Calculated properties

amorphous phase of InGaZnO4 (3 K/ps quench), Zn atom (with a share of the trapped electrons; neighbours O at 1.96, 2.21 and 2.31 Å; nearest metal Zn at 2.53 Å; 1.57 Å from the defect) at an O vacancy holding one H (charge -1; as H on metal; the missing O was bonded to 2 Ga and 2 Zn; nearest metals Zn at 1.3 Å, Zn at 1.6 Å, Ga at 2.3 Å, In at 2.8 Å and Ga at 3.2 Å) | r2SCAN (remark: a learned potential made the glass; it may ionize in a larger cell; metals trap two of the electrons, and in HSE06 such forms are almost never as stable as charge +1) | gain ΔNs in sphere-integrated s-state occupation, referenced to the same atom in the defect-free system: 0.07